| Formula | Space group | Case | Theory | Remark | Result |
|---|---|---|---|---|---|
| niobium silicide (Nb3Si2) | P4/mbm | P = 10 GPa | DFT-r2SCAN | - | lattice constant a 6.637 Å; lattice constant c 3.440 Å; density 7.341 g/cm³; mean distance to the nearest neighbour 2.496 Å; shortest distance from Nb to its first shell of neighbours 2.553 Å; longest distance from Nb to its first shell of neighbours 2.643 Å |
| Mo-V compound Mo5V | C2/m | - | DFT-r2SCAN | - | density of states within about 0.2 eV of the Fermi level 0.515 states/eV per atom |
| magnesium platinum palladium antimonide (MgPt4PdSb) | P4/mmm | - | MACE-MPA-0 (machine-learned potential) | - | bulk modulus 159 GPa |
| cobalt aluminum silicide (Co2AlSi2) | P-3m1 | - | MS0 | - | calculated band gap 0.00 eV |
| calcium scandium oxide (Ca3Sc2O6) | I4/mmm | - | vdW-DF3-opt1 | - | volume 13.5 Å³/atom |
| CdHgSeTe | Pmm2 | +3% biaxial strain in the (010) plane, other dimensions held | DFT (LDA) | - | calculated band gap 0.00 eV |
| WCoPt2 | P4/mmm | - | v2-sregTM | not the ground state | density of states within about 0.2 eV of the Fermi level 1.132 states/eV per atom; mean Fermi velocity 2.691 10⁵ m/s; spin polarisation near the Fermi level 26.21 %; largest spin moment on one atom 1.269 μB |
| manganese platinum silicide (MnPt7Si2) | I4/mmm | under uniaxial strain of -2% in the [001] direction | PET-OMat-S (machine-learned potential) | - | energy relative to the unstrained cell 3.655 meV/atom; uniaxial stress, positive in tension -3.804 GPa |
| CsKPH5 | Cm | - | SCAN | doubtful | mean electron effective mass 0.81 m_e |
| rubidium platinum arsenide (Rb4PtAs2) | R-3m | P = 1.5 GPa | DFT-PBEsol | - | density of states within about 0.2 eV of the Fermi level 0.888 states/eV per atom |
| YTeCl | - | two-dimensional (2D) nanosheet, constrained to the BiTeCl lattice | DFT-HSE06 | doubtful | ionization energy 6.71 eV |
| Sc-Ir-Rh-Pb compound Sc3IrRhPb | I4/mmm | I4/mmm configuration, 100% heteroatomic pairs | BEEF-vdW | doubtful: it includes the strain energy of another functional's geometry | formation energy -0.77 eV/atom |
| La3Au3Sb2AsH3 | R3 | - | PET-MAD-S 1.6 (machine-learned potential) | - | elastic constant C44 36.37 GPa; Poisson's ratio (Hill average) 0.318; longitudinal speed of sound in a polycrystal 3.466 km/s; transverse speed of sound in a polycrystal 1.790 km/s; elastic Debye temperature 218.9 K |
| FeI4 | I-42m | - | rVV10 | - | elastic constant C13 14.37 GPa; elastic constant C33 21.20 GPa; elastic constant C44 5.14 GPa; largest spin moment on one atom 3.230 μB; Poisson's ratio (Hill average) 0.376 |
| SnGe2Si2 | Imm2 | under uniaxial strain of +1.5% in the [100] direction | DFT-HSE06 | - | calculated smallest direct gap 0.471 eV |
| PtI2Br | C2/c | biaxial ε∥ = -1%, (001) plane | DFT (LDA) | doubtful: the gap is so narrow that the bands may be crossed or inverted | calculated smallest direct gap 0.040 eV |
| bcc Ag | - | +3.6% strain along the [001] axis, no transverse cell relaxation | HSE12s | - | density of states within about 0.2 eV of the Fermi level 0.244 states/eV per atom; mean Fermi velocity 16.16 10⁵ m/s |
| BeAg2GeS4 | I-4 | - | DFT-PBEsol | - | mean electron effective mass 0.20 m_e |
| Ge2Si | I4/mmm | I4/mmm symmetry prior to optimization | r²SCAN-L | - | volume 19.8 Å³/atom |
| TaWMo2Si2Ge6 | Imm2 | - | DFT-PBEsol | - | volume 14.7 Å³/atom |
| graphite (C) | P63/mmc | +1.5% strain along the [1-100] axis, no transverse cell relaxation | r²SCAN+rVV10 | - | energy relative to the unstrained cell 6.467 meV/atom; uniaxial stress, positive in tension 16.03 GPa |
| Ga2Al3NSb4 | R3m | - | DFT (LDA) | - | density of states within about 0.2 eV of the Fermi level 0.131 states/eV per atom |
| Al5P2As2Sb | R3m | - | DFT-r2SCAN | - | formation energy -0.55 eV/atom |
| PtSi4 | Ccce | - | DFT-r2SCAN | - | longest distance from Pt to its first shell of neighbours 2.519 Å |